Relaxed structures from a DFT study of these cases:
- trichloro(cyclopentadienyl)hafnium adsorbed on a full inhibitor layer of acetylacetone (enol) (bound by Hacac + OH* → C5H7O2* + H2O; 3.3 per nm²) on amorphous HfO2 with 6.7 OH per nm²
- the reaction [C5H7O2]* + HfCpCl3 → Cl* + [C5H7O2]Hf(C5H5)Cl2* (HfCpCl3 = trichloro(cyclopentadienyl)hafnium) at a full inhibitor layer of acetylacetone (enol) (bound by Hacac + OH* → C5H7O2* + H2O; 3.3 per nm²) on amorphous HfO2 with 6.7 OH per nm²
- the reaction O-H* + HfCpCl3 → O-Hf(C5H5)Cl2* + HCl (HfCpCl3 = trichloro(cyclopentadienyl)hafnium) at a full inhibitor layer of acetylacetone (enol) (bound by Hacac + OH* → C5H7O2* + H2O; 3.3 per nm²) on amorphous HfO2 with 6.7 OH per nm²
- the reaction O-H* + HfCpCl3 → O-HfCl3* + CpH (HfCpCl3 = trichloro(cyclopentadienyl)hafnium) at a full inhibitor layer of acetylacetone (enol) (bound by Hacac + OH* → C5H7O2* + H2O; 3.3 per nm²) on amorphous HfO2 with 6.7 OH per nm²
- trichloro(cyclopentadienyl)hafnium adsorbed on a full inhibitor layer of acetylacetone (enol) (bound by Hacac + OH* → C5H7O2* + H2O; 3.3 per nm²), less one molecule per cell, on amorphous HfO2 with 6.7 OH per nm²
- the reaction O-H* + HfCpCl3 → O-Hf(C5H5)Cl2* + HCl (HfCpCl3 = trichloro(cyclopentadienyl)hafnium) at a full inhibitor layer of acetylacetone (enol) (bound by Hacac + OH* → C5H7O2* + H2O; 3.3 per nm²), less one molecule per cell, on amorphous HfO2 with 6.7 OH per nm²
- the reaction [C5H7O2]* + HfCpCl3 → Cl* + [C5H7O2]Hf(C5H5)Cl2* (HfCpCl3 = trichloro(cyclopentadienyl)hafnium) at a full inhibitor layer of acetylacetone (enol) (bound by Hacac + OH* → C5H7O2* + H2O; 3.3 per nm²), less one molecule per cell, on amorphous HfO2 with 6.7 OH per nm²
- the reaction O-H* + HfCpCl3 → O-HfCl3* + CpH (HfCpCl3 = trichloro(cyclopentadienyl)hafnium) at a full inhibitor layer of acetylacetone (enol) (bound by Hacac + OH* → C5H7O2* + H2O; 3.3 per nm²), less one molecule per cell, on amorphous HfO2 with 6.7 OH per nm²

They can include metastable forms and reference structures, such as a clean host or a free molecule. Learned potentials proposed many of the starting structures, and made any amorphous part.

A slab (C20Cl3H37Hf29O67), relaxed in r2SCAN+rVV10 with the first 49 atoms held:
156
Lattice="11.0452 0 0 -0.3012 10.8186 0 0 0 32.5" pbc="T T F"
H 3.936 6.808 6
O 4.147 7.473 6.655
H 0.503 1.544 7.021
H 2.618 3.776 7.005
O 1.034 0.885 7.479
O 1.971 3.436 7.627
H 6.892 8.544 7.691
O 1.544 9.102 7.869
O 9.528 8.735 8.066
Hf 3.057 7.979 8.209
H 4.377 10.627 8.22
O 2.018 6.307 8.3
O 4.565 9.685 8.312
O 6.901 8.257 8.61
Hf -0.088 9.996 8.559
O 10.165 4.413 8.75
Hf 2.333 1.742 8.914
O 4.261 1.958 8.916
Hf 1.026 4.792 8.981
H 6.879 6.044 8.958
O 9.872 0.572 9.287
O 6.962 5.309 9.578
O 7.571 2.533 9.751
Hf 8.725 8.243 9.782
O 1.72 0.124 9.932
Hf 5.617 9.168 10.042
O 1.548 3.061 10.13
Hf 8.717 4.309 10.109
O 3.958 7.954 10.117
Hf 5.618 2.347 10.356
O 9.403 6.454 10.389
O 10.53 9.066 10.431
O 5.564 0.263 10.567
Hf 8.797 1.012 10.78
O 7.66 9.826 10.836
O 0.983 5.385 10.872
O 5.046 4.194 10.951
O 6.887 7.56 10.973
O 9.74 2.813 11.216
Hf 6.206 5.764 11.69
O 1.466 8.172 11.661
Hf 0.733 10.249 11.7
Hf -0.152 6.857 11.828
Hf 0.517 3.438 11.92
O 7.726 4.499 11.956
O 4.279 2.079 12.061
O 6.846 1.814 12.203
Hf 3.387 7.977 12.179
O 5.192 9.052 12.168
O 10.007 0.162 12.205
O 1.029 1.504 12.368
O 4.163 6.143 12.376
O 10.27 5.036 12.591
O 2.813 10.176 12.614
Hf 5.194 0.322 12.688
Hf 3.989 3.952 12.742
O 9.388 8.113 12.751
Hf 7.34 8.694 12.783
O 2.02 4.164 13.174
O 6.795 6.851 13.477
Hf 7.389 3.196 13.639
O 5.726 4.345 13.639
O 6.647 10.444 13.614
O 0.457 9.858 13.692
Hf 10.698 1.032 13.933
O 0.412 6.871 13.868
O 8.792 1.76 14.223
O 10.944 3.108 14.192
O 3.063 8.099 14.297
O 4.364 0.333 14.606
O 3.719 2.932 14.55
Hf 10.315 5.123 14.555
Hf 10.114 8.576 14.667
Hf 2.257 10.141 14.695
O 8.314 4.741 14.797
O 7.946 8.672 14.848
O 1.485 1.1 15.036
Hf 1.81 3.146 15.069
O 6.47 1.957 15.201
O 9.589 10.477 15.238
Hf 7.9 0.25 15.288
Hf 7.527 6.698 15.411
Hf 1.859 6.949 15.446
H 5.27 4.316 15.643
O 9.601 6.793 15.556
H 4.887 7.472 15.551
O 1.013 4.99 15.688
O 0.945 8.637 15.862
Hf 4.62 1.85 16.015
O 5.553 7.044 16.109
O 4.969 4.035 16.529
O 3.369 0.05 16.817
O 3.137 6.473 16.831
O 6.353 10.38 16.798
O 2.642 2.643 16.883
O 8.866 1.101 17.105
H 8.585 3.359 17.148
O 7.055 5.62 17.234
O 8.203 7.959 17.376
H 2.796 3.356 17.535
H 0.565 10.38 17.613
Hf 4.769 5.776 17.678
C 2.887 0.042 18.024
O 5.29 1.748 18.042
C 8.04 5.178 17.993
C 8.175 3.721 18.097
H 1.543 9.016 18.096
H 4.714 9.033 18.053
C 6.524 10.151 18.054
H 7.211 3.227 18.209
C 8.815 0.742 18.316
C 8.889 7.447 18.292
C 1.361 10.074 18.296
C 8.925 6.05 18.563
H 9.916 9.273 18.618
H 10.625 1.825 18.71
O 3.292 4.426 18.669
H 6.144 8.222 18.701
C 5.603 9.169 18.662
C 7.525 10.716 18.827
H 8.862 3.45 18.894
C 3.495 0.66 19.102
C 4.731 1.306 19.093
C 9.752 8.333 19.132
C 9.901 1.216 19.247
H 9.686 5.671 19.233
H 1.052 10.19 19.332
O 5.803 4.774 19.396
O 4.263 6.893 19.386
H 10.701 7.845 19.359
H 10.407 0.355 19.687
H 0.987 3.898 19.67
H 5.326 9.413 19.686
H 1.911 2.402 19.795
C 3.083 4.141 19.882
H 7.571 10.439 19.871
H 3.074 0.443 20.07
H 9.481 1.782 20.082
H 9.26 8.528 20.09
C 1.813 3.415 20.193
H 6.391 1.967 20.258
C 5.459 1.429 20.395
C 5.41 4.537 20.561
H 5.667 0.432 20.789
C 4.024 4.436 20.904
H 4.831 1.921 21.139
Hf 3.499 7.013 21.079
H 7.246 3.683 21.189
Cl 1.204 6.396 21.161
H 1.606 3.374 21.26
Cl 3.128 9.313 21.534
C 6.474 4.335 21.598
H 6.94 5.302 21.795
H 3.785 4.1 21.906
H 6.093 3.941 22.537
Cl 4.927 6.8 22.974

A slab (C25Cl2H42Hf29O67), relaxed in r2SCAN+rVV10 with the first 49 atoms held:
165
Lattice="11.0452 0 0 -0.3012 10.8186 0 0 0 32.5" pbc="T T F"
H 3.936 6.808 6
O 4.147 7.473 6.655
H 0.503 1.544 7.021
H 2.618 3.776 7.005
O 1.034 0.885 7.479
O 1.971 3.436 7.627
H 6.892 8.544 7.691
O 1.544 9.102 7.869
O 9.528 8.735 8.066
Hf 3.057 7.979 8.209
H 4.377 10.627 8.22
O 2.018 6.307 8.3
O 4.565 9.685 8.312
O 6.901 8.257 8.61
Hf -0.088 9.996 8.559
O 10.165 4.413 8.75
Hf 2.333 1.742 8.914
O 4.261 1.958 8.916
Hf 1.026 4.792 8.981
H 6.879 6.044 8.958
O 9.872 0.572 9.287
O 6.962 5.309 9.578
O 7.571 2.533 9.751
Hf 8.725 8.243 9.782
O 1.72 0.124 9.932
Hf 5.617 9.168 10.042
O 1.548 3.061 10.13
Hf 8.717 4.309 10.109
O 3.958 7.954 10.117
Hf 5.618 2.347 10.356
O 9.403 6.454 10.389
O 10.53 9.066 10.431
O 5.564 0.263 10.567
Hf 8.797 1.012 10.78
O 7.66 9.826 10.836
O 0.983 5.385 10.872
O 5.046 4.194 10.951
O 6.887 7.56 10.973
O 9.74 2.813 11.216
Hf 6.206 5.764 11.69
O 1.466 8.172 11.661
Hf 0.733 10.249 11.7
Hf -0.152 6.857 11.828
Hf 0.517 3.438 11.92
O 7.726 4.499 11.956
O 4.279 2.079 12.061
O 6.846 1.814 12.203
Hf 3.387 7.977 12.179
O 5.192 9.052 12.168
O 9.998 0.163 12.215
O 1.019 1.504 12.373
O 4.155 6.133 12.408
O 10.284 5.047 12.58
O 2.811 10.181 12.608
Hf 5.193 0.309 12.679
O 9.399 8.136 12.728
Hf 4.026 3.931 12.797
Hf 7.344 8.694 12.775
O 2.044 4.1 13.217
O 6.868 6.828 13.399
Hf 7.429 3.183 13.625
O 5.759 4.287 13.639
O 6.625 10.451 13.599
O 0.463 9.904 13.707
Hf 10.687 1.04 13.946
O 0.423 6.919 13.862
O 10.923 3.123 14.188
O 8.774 1.686 14.259
O 3.078 8.145 14.307
Hf 10.286 5.167 14.543
O 4.345 0.389 14.59
Hf 10.088 8.569 14.646
O 8.336 4.682 14.748
Hf 2.249 10.184 14.691
O 3.707 3.005 14.811
O 7.947 8.713 14.834
O 1.452 1.183 15.098
Hf 1.751 3.208 15.118
H 4.86 7.403 15.183
Hf 7.917 0.111 15.301
O 6.53 1.946 15.284
O 9.632 10.477 15.307
Hf 7.377 6.572 15.396
Hf 1.867 6.992 15.433
O 9.557 6.813 15.499
O 0.971 5.062 15.638
O 5.496 6.966 15.757
O 0.971 8.669 15.872
Hf 4.778 1.805 16.055
O 6.048 10.171 16.53
O 3.197 0.229 16.782
H 5.531 4.232 17.048
O 7.001 5.073 16.979
O 2.918 6.356 16.974
H 0.579 0.243 17.239
O 4.687 3.732 17.173
O 8.521 0.728 17.301
O 2.064 3.301 17.31
O 7.851 7.539 17.29
H 4.039 9.124 17.632
H 5.166 7.802 17.682
C 6.08 9.682 17.719
H 2.074 2.496 17.846
H 0.863 9.537 17.841
C 2.594 0.252 17.942
H 8.029 2.689 17.876
C 7.854 4.786 17.886
H 9.879 8.845 17.91
C 8.797 7.024 17.965
C 0.888 10.611 18.027
O 5.254 1.34 18.118
C 4.961 8.792 18.105
Hf 3.231 4.898 18.201
C 8.884 5.658 18.244
C 8.343 0.15 18.424
C 9.813 7.956 18.536
C 7.709 3.475 18.565
H 10.79 7.478 18.611
C 7.09 9.979 18.636
H 6.658 3.285 18.784
H 9.678 5.303 18.884
H 0.477 10.814 19.011
C 3.241 0.64 19.099
C 4.6 1.001 19.143
O 4.86 5.761 19.163
H 4.831 8.712 19.183
H 9.905 1.355 19.253
H 8.299 3.424 19.479
H 9.523 8.283 19.539
C 9.178 0.618 19.585
O 1.936 5.726 19.595
H 7.058 9.496 19.603
H 6.92 7.103 19.741
H 2.71 0.518 20.032
O 3.456 3.558 20.014
H 9.396 10.596 20.051
H 6.073 0.118 20.337
C 5.504 5.598 20.257
C 5.342 0.921 20.435
H 8.539 1.066 20.351
H 10.635 4.027 20.377
H 5.904 1.841 20.609
C 6.445 6.696 20.632
H 9.344 6.346 20.809
C 4.186 3.683 21.042
Cl 0.979 8.738 20.994
C 5.288 4.547 21.138
H 5.848 7.491 21.094
H 4.687 0.703 21.272
C 10.683 4.632 21.269
Hf 1.385 6.404 21.255
H 7.183 6.365 21.36
C 10.018 5.86 21.495
H 3.076 2.148 22.063
H 5.841 4.553 22.068
C 3.79 2.939 22.288
C 0.453 4.372 22.393
H 1.099 3.517 22.513
Cl 3.269 6.585 22.694
H 4.657 2.529 22.805
C 10.393 6.334 22.78
H 3.327 3.659 22.969
H 10.074 7.264 23.226
C 0.259 5.417 23.333
H 0.764 5.516 24.281

A slab (C20H38Hf28O67), relaxed in r2SCAN+rVV10 with the first 49 atoms held:
153
Lattice="11.0452 0 0 -0.3012 10.8186 0 0 0 30" pbc="T T F"
H 3.936 6.808 6
O 4.147 7.473 6.655
H 0.503 1.544 7.021
H 2.618 3.776 7.005
O 1.034 0.885 7.479
O 1.971 3.436 7.627
H 6.892 8.544 7.691
O 1.544 9.102 7.87
O 9.528 8.735 8.066
Hf 3.057 7.979 8.209
H 4.377 10.627 8.22
O 2.018 6.307 8.3
O 4.565 9.685 8.312
O 6.901 8.257 8.61
Hf -0.088 9.996 8.559
O 10.165 4.413 8.75
Hf 2.333 1.742 8.914
O 4.261 1.958 8.916
Hf 1.026 4.792 8.981
H 6.879 6.044 8.958
O 9.872 0.572 9.287
O 6.962 5.309 9.578
O 7.571 2.533 9.751
Hf 8.725 8.243 9.782
O 1.72 0.124 9.932
Hf 5.617 9.168 10.042
O 1.548 3.061 10.13
Hf 8.717 4.309 10.109
O 3.958 7.954 10.117
Hf 5.618 2.347 10.356
O 9.403 6.454 10.389
O 10.53 9.066 10.431
O 5.564 0.263 10.567
Hf 8.797 1.012 10.78
O 7.66 9.826 10.836
O 0.983 5.385 10.872
O 5.046 4.194 10.951
O 6.887 7.56 10.973
O 9.74 2.813 11.216
Hf 6.206 5.764 11.69
O 1.466 8.172 11.661
Hf 0.733 10.249 11.7
Hf -0.152 6.857 11.828
Hf 0.517 3.438 11.92
O 7.726 4.499 11.956
O 4.279 2.079 12.061
O 6.846 1.814 12.203
Hf 3.387 7.977 12.179
O 5.192 9.052 12.168
O 9.983 0.182 12.241
O 1.017 1.499 12.363
O 4.184 6.152 12.371
O 10.276 5.048 12.565
O 2.793 10.188 12.602
Hf 5.176 0.312 12.689
Hf 4.037 3.958 12.789
O 9.4 8.116 12.785
Hf 7.347 8.69 12.791
O 2.043 4.136 13.15
O 6.784 6.866 13.505
Hf 7.408 3.174 13.604
O 5.778 4.327 13.606
O 6.665 10.443 13.593
O 0.435 9.91 13.71
O 0.413 6.858 13.891
Hf 10.725 1.071 13.968
O -0.075 3.155 14.151
O 8.813 1.75 14.314
O 3.006 8.121 14.277
Hf 10.249 5.134 14.535
O 4.364 0.219 14.634
O 3.783 2.819 14.571
O 8.288 4.762 14.694
Hf 10.115 8.601 14.705
Hf 2.217 10.12 14.704
O 7.939 8.692 14.894
Hf 1.862 3.333 15.029
O 1.493 1.244 15.083
O 6.5 1.853 15.143
H 5.01 6.567 15.209
Hf 7.892 0.179 15.3
O 3.233 5.312 15.3
O 9.614 10.504 15.338
Hf 1.85 6.848 15.373
Hf 7.514 6.64 15.451
O 9.571 6.814 15.569
O 0.774 4.974 15.819
O 0.96 8.656 15.845
Hf 4.71 1.761 15.963
O 5.486 6.45 16.05
O 5.992 10.241 16.536
O 5.483 3.7 16.761
H 6.432 3.924 16.77
O 3.128 0.196 16.851
O 2.981 3.152 16.897
Hf 4.089 5.116 17.079
O 7.732 5.138 17.107
H 0.461 0.29 17.321
O 2.727 6.804 17.312
O 8.398 0.818 17.373
H 10.26 3.764 17.433
O 7.847 7.785 17.406
H 3.968 9.063 17.38
H 0.799 9.563 17.748
H 2.595 2.949 17.759
H 8.747 2.958 17.843
C 5.868 9.905 17.764
C 8.722 5.101 17.905
H 5.213 7.943 17.879
C 2.481 0.344 17.956
O 5.073 1.575 18.116
C 9.395 3.786 18.111
H 2.532 7.371 18.058
C 4.795 8.932 18.07
C 0.806 10.611 18.056
C 8.747 7.515 18.258
H 9.479 9.512 18.39
C 8.018 0.468 18.535
C 9.244 6.236 18.516
O 5.323 5.892 18.709
C 6.68 10.395 18.779
O 3.019 4.577 18.945
C 9.346 8.649 19.04
C 3.016 0.996 19.073
C 4.318 1.516 19.122
H 9.789 3.678 19.122
H 4.457 8.989 19.107
H 0.401 10.734 19.057
H 10.087 6.125 19.186
H 9.782 1.252 19.468
H 10.304 8.361 19.473
C 8.74 1.057 19.718
H 8.673 8.942 19.849
H 6.459 10.113 19.8
C 5.17 6.164 19.934
H 2.415 1.02 19.972
H 8.276 2.01 19.984
H 6.517 7.791 20.044
C 3.019 5.014 20.138
H 5.271 3.039 20.248
C 4.887 2.029 20.411
H 0.937 4.966 20.54
H 7.208 6.26 20.508
H 8.677 0.399 20.584
C 6.308 6.874 20.599
H 5.737 1.401 20.688
C 4.024 5.821 20.672
H 1.786 3.491 20.959
C 1.858 4.581 20.985
H 4.161 2.035 21.223
H 6.111 7.101 21.645
H 3.964 6.113 21.711
H 1.935 4.923 22.015

A slab (C25Cl3H43Hf29O67), relaxed in r2SCAN+rVV10 with the first 49 atoms held:
167
Lattice="11.0452 0 0 -0.3012 10.8186 0 0 0 32.5" pbc="T T F"
H 3.936 6.808 6
O 4.147 7.473 6.655
H 0.503 1.544 7.021
H 2.618 3.776 7.005
O 1.034 0.885 7.479
O 1.971 3.436 7.627
H 6.892 8.544 7.691
O 1.544 9.102 7.869
O 9.528 8.735 8.066
Hf 3.057 7.979 8.209
H 4.377 10.627 8.22
O 2.018 6.307 8.3
O 4.565 9.685 8.312
O 6.901 8.257 8.61
Hf -0.088 9.996 8.559
O 10.165 4.413 8.75
Hf 2.333 1.742 8.914
O 4.261 1.958 8.916
Hf 1.026 4.792 8.981
H 6.879 6.044 8.958
O 9.872 0.572 9.287
O 6.962 5.309 9.578
O 7.571 2.533 9.751
Hf 8.725 8.243 9.782
O 1.72 0.124 9.932
Hf 5.617 9.168 10.042
O 1.548 3.061 10.13
Hf 8.717 4.309 10.109
O 3.958 7.954 10.117
Hf 5.618 2.347 10.356
O 9.403 6.454 10.389
O 10.53 9.066 10.431
O 5.564 0.263 10.567
Hf 8.797 1.012 10.78
O 7.66 9.826 10.836
O 0.983 5.385 10.872
O 5.046 4.194 10.951
O 6.887 7.56 10.973
O 9.74 2.813 11.216
Hf 6.206 5.764 11.69
O 1.466 8.172 11.661
Hf 0.733 10.249 11.7
Hf -0.152 6.857 11.828
Hf 0.517 3.438 11.92
O 7.726 4.499 11.956
O 4.279 2.079 12.061
O 6.846 1.814 12.203
Hf 3.387 7.977 12.179
O 5.192 9.052 12.168
O 9.982 0.181 12.24
O 1.015 1.5 12.358
O 4.181 6.15 12.372
O 10.273 5.046 12.559
O 2.794 10.184 12.598
Hf 5.176 0.311 12.688
Hf 4.038 3.955 12.792
O 9.398 8.114 12.784
Hf 7.344 8.689 12.794
O 2.046 4.135 13.16
O 6.776 6.867 13.509
Hf 7.403 3.175 13.603
O 5.775 4.331 13.613
O 6.665 10.445 13.589
O 0.436 9.912 13.711
O 0.418 6.851 13.885
Hf 10.723 1.073 13.963
O -0.076 3.156 14.15
O 8.81 1.759 14.311
O 3.011 8.118 14.282
Hf 10.255 5.132 14.526
O 4.359 0.226 14.625
O 3.786 2.816 14.587
O 8.29 4.764 14.68
Hf 10.115 8.601 14.701
Hf 2.219 10.115 14.708
O 7.938 8.687 14.9
Hf 1.864 3.324 15.038
O 1.486 1.251 15.072
O 6.488 1.87 15.148
H 5.032 6.487 15.245
Hf 7.891 0.193 15.292
O 3.265 5.3 15.331
O 9.609 10.507 15.329
Hf 1.855 6.844 15.377
Hf 7.524 6.632 15.451
O 9.574 6.812 15.562
O 0.788 4.979 15.807
O 0.952 8.634 15.836
Hf 4.697 1.745 15.981
O 5.507 6.407 16.093
O 5.964 10.262 16.483
H 6.419 3.899 16.71
O 3.087 0.159 16.808
O 5.479 3.678 16.822
O 2.972 3.158 16.924
Hf 4.076 5.12 17.112
O 7.806 5.093 17.101
H 4.157 8.746 17.108
H 0.395 0.335 17.2
O 2.727 6.783 17.316
O 8.359 0.831 17.356
H 10.435 3.824 17.367
O 7.817 7.728 17.413
H 0.657 9.58 17.662
C 5.831 9.895 17.701
H 2.605 2.931 17.791
H 8.95 2.938 17.754
C 8.838 5.085 17.85
C 2.4 0.296 17.899
C 9.563 3.791 18.034
C 4.72 8.967 18.007
C 0.699 10.632 17.951
H 2.413 7.183 18.132
O 5.002 1.525 18.162
C 8.733 7.488 18.259
H 5.137 8.039 18.396
C 7.976 0.447 18.51
C 9.326 6.236 18.461
H 9.438 9.481 18.465
C 6.648 10.36 18.726
O 5.407 6.008 18.801
H 4.062 9.383 18.774
H 0.281 10.778 18.944
H 6.397 3.636 18.973
H 9.967 3.681 19.043
C 2.941 0.848 19.054
H 10.192 6.161 19.107
C 9.223 8.624 19.102
C 4.268 1.291 19.158
Cl 3 4.552 19.445
H 9.759 1.143 19.473
C 8.7 1.017 19.699
C 6.215 5.667 19.667
H 10.111 8.35 19.664
H 6.417 10.049 19.735
C 6.647 4.25 19.836
H 8.434 8.926 19.791
H 8.296 2.006 19.929
H 2.345 0.813 19.957
H 7.71 4.202 20.072
Cl 1.539 8.001 20.191
C 4.839 1.478 20.534
H 5.914 1.628 20.481
H 8.58 0.387 20.58
C 6.776 6.606 20.636
H 6.109 3.867 20.708
H 7.804 6.417 20.917
H 4.363 2.351 20.99
O 4.848 7.872 21.137
H 4.609 0.618 21.164
C 6.149 7.615 21.274
H 1.515 5.13 21.768
Hf 3.089 7.786 21.934
H 6.691 9.556 21.942
H 4.144 4.882 21.957
C 6.839 8.516 22.246
H 7.905 8.308 22.303
C 2.126 5.596 22.526
C 3.531 5.463 22.629
Cl 2.94 9.882 23.01
H 6.393 8.419 23.24
C 1.7 6.497 23.533
C 3.972 6.277 23.701
H 0.687 6.832 23.7
H 4.997 6.4 24.019
C 2.841 6.914 24.261
H 2.848 7.623 25.073

A slab (C25Cl3H43Hf29O67), relaxed in r2SCAN+rVV10 with the first 49 atoms held:
167
Lattice="11.0452 0 0 -0.3012 10.8186 0 0 0 32.5" pbc="T T F"
H 3.936 6.808 6
O 4.147 7.473 6.655
H 0.503 1.544 7.021
H 2.618 3.776 7.005
O 1.034 0.885 7.479
O 1.971 3.436 7.627
H 6.892 8.544 7.691
O 1.544 9.102 7.869
O 9.528 8.735 8.066
Hf 3.057 7.979 8.209
H 4.377 10.627 8.22
O 2.018 6.307 8.3
O 4.565 9.685 8.312
O 6.901 8.257 8.61
Hf -0.088 9.996 8.559
O 10.165 4.413 8.75
Hf 2.333 1.742 8.914
O 4.261 1.958 8.916
Hf 1.026 4.792 8.981
H 6.879 6.044 8.958
O 9.872 0.572 9.287
O 6.962 5.309 9.578
O 7.571 2.533 9.751
Hf 8.725 8.243 9.782
O 1.72 0.124 9.932
Hf 5.617 9.168 10.042
O 1.548 3.061 10.13
Hf 8.717 4.309 10.109
O 3.958 7.954 10.117
Hf 5.618 2.347 10.356
O 9.403 6.454 10.389
O 10.53 9.066 10.431
O 5.564 0.263 10.567
Hf 8.797 1.012 10.78
O 7.66 9.826 10.836
O 0.983 5.385 10.872
O 5.046 4.194 10.951
O 6.887 7.56 10.973
O 9.74 2.813 11.216
Hf 6.206 5.764 11.69
O 1.466 8.172 11.661
Hf 0.733 10.249 11.7
Hf -0.152 6.857 11.828
Hf 0.517 3.438 11.92
O 7.726 4.499 11.956
O 4.279 2.079 12.061
O 6.846 1.814 12.203
Hf 3.387 7.977 12.179
O 5.192 9.052 12.168
O 9.98 0.18 12.238
O 1.01 1.5 12.358
O 4.183 6.147 12.372
O 10.276 5.045 12.554
O 2.796 10.189 12.596
Hf 5.174 0.308 12.691
Hf 4.042 3.952 12.804
O 9.396 8.115 12.787
Hf 7.343 8.687 12.797
O 2.047 4.117 13.165
O 6.775 6.865 13.509
Hf 7.413 3.17 13.602
O 5.778 4.313 13.625
O 6.661 10.437 13.598
O 0.438 9.916 13.709
O 0.416 6.856 13.873
Hf 10.716 1.073 13.962
O -0.082 3.159 14.157
O 8.804 1.749 14.321
O 3.028 8.126 14.27
Hf 10.262 5.136 14.52
O 4.367 0.215 14.632
O 3.777 2.801 14.62
O 8.303 4.769 14.653
Hf 10.119 8.6 14.701
Hf 2.22 10.116 14.708
O 7.936 8.682 14.911
Hf 1.86 3.321 15.047
O 1.478 1.259 15.073
O 6.494 1.846 15.163
H 5.042 6.598 15.229
Hf 7.885 0.173 15.31
O 3.296 5.308 15.27
Hf 1.868 6.844 15.347
O 9.607 10.5 15.318
Hf 7.538 6.631 15.452
O 9.583 6.812 15.568
O 0.807 4.997 15.79
O 0.965 8.63 15.818
Hf 4.712 1.729 15.995
O 5.508 6.45 16.072
O 5.962 10.251 16.546
H 6.405 3.891 16.688
O 3.054 0.166 16.801
O 5.46 3.672 16.768
O 2.925 3.275 16.999
O 7.78 5.074 17.047
Hf 4.099 5.162 17.046
H 0.333 0.5 17.192
H 10.377 3.784 17.175
O 2.77 6.802 17.256
H 4.112 8.795 17.299
O 8.407 0.803 17.356
O 7.794 7.699 17.448
H 0.533 9.684 17.506
H 8.929 2.9 17.673
H 2.534 2.97 17.83
C 8.822 5.047 17.789
C 5.843 9.928 17.782
C 2.331 0.327 17.868
C 9.559 3.754 17.908
C 0.615 10.703 17.884
H 2.367 7.207 18.039
C 4.762 8.979 18.147
O 4.936 1.548 18.181
C 8.637 7.409 18.351
H 5.224 8.032 18.438
C 8.031 0.466 18.527
C 9.277 6.166 18.468
O 5.403 5.762 18.788
C 6.662 10.438 18.782
H 6.588 3.456 18.87
H 10.04 3.641 18.881
H 9.42 9.317 18.89
H 0.208 10.774 18.889
C 2.845 0.896 19.029
H 4.182 9.342 19.001
H 10.119 6.07 19.139
C 4.171 1.329 19.164
H 9.833 1.223 19.407
C 8.972 8.449 19.376
Cl 2.746 4.899 19.643
C 6.243 5.446 19.644
Cl 1.164 7.864 19.628
C 8.805 1.014 19.695
C 6.805 4.07 19.741
H 6.437 10.166 19.805
H 2.239 0.838 19.923
H 8.053 8.778 19.855
H 8.354 1.953 20.025
H 7.872 4.121 19.95
H 9.665 8.066 20.12
H 8.785 0.322 20.537
H 5.781 1.502 20.552
C 4.695 1.552 20.551
H 6.34 3.622 20.623
C 6.654 6.364 20.687
H 4.382 2.547 20.884
H 7.693 6.354 20.986
H 4.279 0.818 21.241
O 4.472 6.92 21.25
Hf 2.53 6.914 21.355
C 5.765 7.065 21.432
H 10.704 5.624 21.69
H 1.697 3.912 21.981
Cl 2.789 9.251 22.096
C 0.515 5.762 22.336
H 5.738 8.971 22.346
C 1.593 4.859 22.484
C 6.162 7.982 22.539
H 7.244 8.053 22.631
C 0.784 6.896 23.134
H 0.182 7.788 23.204
C 2.53 5.433 23.374
H 5.733 7.645 23.486
H 3.469 4.993 23.676
C 2.03 6.692 23.778
H 2.523 7.399 24.426
